Simulation summary

When an unsupported (110) nanosheet comprising 8 cationic layers of orthorhombic Pca21-HfO₂ (c as the polar axis, lateral cell dimensions optimized, areas of the unrelaxed slab, no adsorbates) is calculated with r2SCAN+rVV10 (remark: not checked against measurements), the mean bond length of O bound to 2 cations (at the surface) is 2.00 Å, the mean Bader charge of O bound to 2 cations (at the surface) is -1.26 e, the mean bond length of O bound to 3 cations (at the surface) is 2.10 Å and the mean Bader charge of O bound to 3 cations (at the surface) is -1.31 e.
When a surface Co atom (bonded to H and 7 Si; 0.6 Å below the adsorbate-free surface's top heavy atom) beside reacted H2Se (split into HSe (on Co and Si) and H (on Co)) on clean CoSi₂(111) with the surface stacking sequence Si/Co/Si (areal coverage of 0.91 per square nanometer) is calculated with PBEsol ΔSCF on r2SCAN+rVV10 geometries (remark: its lab check passed, but had no case like this; other products may be lower), the core-level Co 2p3/2 binding-energy shift (relative to the substrate's own line) is 0.01 eV.
When gaseous GaMe(hfac) (name: (hexafluoroacetylacetonato)(methyl)gallium) is calculated with ωB97M-V//ωB97X-D3(BJ) (remark: not checked against measurements), the vertical ionization energy is 7.13 eV, the adiabatic ionization energy is 6.68 eV and the vertical electron affinity is 0.72 eV.
When a single water molecule incorporated molecularly or as two hydroxyl groups in amorphous indium gallium zinc oxide (In:Ga:Zn = 2:1:1) (charge 0, as two hydroxyls, with O bonded to Ga at 1.86 Å, Zn at 1.95 Å, and O bonded to Ga at 2.03 Å, Zn at 2.05 Å, In at 2.21 Å) is calculated with DFT (r2SCAN) (remark: a learned potential made the glass), the highest harmonic wavenumber of the defect's atoms, with the host held is 3339 cm-1 and the mean Bader charge of that O is -1.29 e.
We ran HISS on missing O atom near the interface of an Al₂O₃ film on GaN(0001) (GaN(0001)/a-Al₂O₃, Ga face, interface 1, 4.8 Å into a-Al₂O₃, site coordinated by 3 Al) (remark: one site in one model; a metastable level in HSE06; not converged with the cell's size; a lower structure may be missing; the same calculation in HSE06 missed its lab check) and found that its transition level above valence band of GaN (+2/+1) is 3.15 eV.
When gaseous Mo(NEt2)4 is calculated with ωB97M-V//PBE0-D3(BJ), the ground-state spin multiplicity is 1.
We ran LAK on r2SCAN geometries on a Zn atom (bonded to 4 O; 2.95 Å from the defect) at interstitial H (charge -1; as H on metal; nearest metals Zn at 1.7 Å, Ga at 1.8 Å, Zn at 2.7 Å, Ga at 2.9 Å and Zn at 3.0 Å) in InGaZnO₄ in the amorphous state (remark: such values missed their lab check; a learned potential made the glass; usually not the lowest form at this charge) and found that its quadrupole coupling C_Q of ⁶⁷Zn is -20.9 MHz.
We ran HSE06 on r2SCAN geometries on an O atom (of a hydroxyl; neighbours Zn at 2.07 Å (which has 5 O), In at 2.23 Å (6 O), In at 2.30 Å (6 O); H at 0.986 Å; 0.99 Å from the defect) at interstitial H (charge +1; as a hydroxyl; nearest metals In at 2.3 Å, Zn at 2.5 Å, In at 2.6 Å, Zn at 3.0 Å and In at 3.1 Å) in amorphous In-Ga-Zn oxide (In:Ga:Zn = 2:1:3) (remark: such values missed their lab check; a learned potential made the glass) and found that its quadrupole coupling C_Q of ¹⁷O is -4.66 MHz and its field-gradient asymmetry η is 0.40.